Simulation summary

| Compound | Symmetry | System | Theory | Remark | Result |
|---|---|---|---|---|---|
| RbAuSe | Cmcm | (1 0 0) surface plane, 6.8 Å thick film | r²SCAN | - | electron affinity 2.36 eV |
| Ti2TaNbAl12 | P4/mmm | Hg substituting for Al (next to 8 Al and 4 Nb), 4.17% Hg | PBEsol | - | density of states within about 0.4 eV of the Fermi level 0.355 states/eV per atom |
| Zr3Ga3Al | C2/m | (001) surface, 12.6 Å film | r²SCAN | - | mean distance to the nearest neighbour 2.628 Å; distance between the film's outermost nuclei 10.98 Å; shortest distance between two atoms 2.473 Å |
| Y6S3Te5Se | Cm | - | MACE-MPA-0+D3(BJ) (machine-learned potential) | - | bulk modulus 25 GPa |
| HfGe3Si2N8 | R3m | neutral missing N atom (V_N) (next to 2 Ge and 2 Si), 28-atom supercell, elemental reference states | HSE06 | doubtful: it includes the strain energy of another functional's geometry | formation energy 3.56 eV |
| Hf5Co4Pd | P4/mmm | neutral Pd on the Hf site (Pd_Hf) (site 1 of 3), cell size N_atoms = 40 | PBEsol | - | density of states within about 0.4 eV of the Fermi level 0.909 states/eV per atom; spin polarisation near the Fermi level -1.13 %; largest spin moment on one atom 0.375 μB |
| TiNbMoAl | P4mm | (1 1 0) surface plane, 4.6 Å thick film | r2SCAN+D3(BJ)-ATM+SOC | - | surface energy 2.47 J/m2 |
| BaPt2Al2 | I4/mmm | - | HSE06 | - | calculated band gap 0.00 eV |
| ZrNi12 | I4/mmm | neutral Zr on the Ni site (Zr_Ni) (10-fold site), cell size N_atoms = 26 | HSE06 | - | density of states within about 0.4 eV of the Fermi level 0.299 states/eV per atom; spin polarisation near the Fermi level 1.09 %; net spin moment of the cell 15.71 μB; largest spin moment on one atom 1.084 μB |
| Sc2GeSb2Te7 | P-3m1 | neutral Sb on the Sc site (Sb_Sc), cell size N_atoms = 36 | r2SCAN+rVV10 | - | mean outward shift of the defect site's first shell of neighbours 0.114 Å; largest shift of a host atom 0.136 Å |
| Rb2SeCl6 | Fm-3m | W-on-Se substitution (W_Se), substituted fraction x = 1/4 | r2SCAN+D3(BJ) | - | net spin moment of the cell 2 μB; largest spin moment on one atom 1.385 μB |
| In3GaSe4 | P1 | neutral In on the Ga site (In_Ga) (site 1 of 2), cell size N_atoms = 32 | HSE06+D3(BJ) | - | calculated widest gap near the Fermi level 1.300 eV; calculated gap between filled and empty levels 1.300 eV |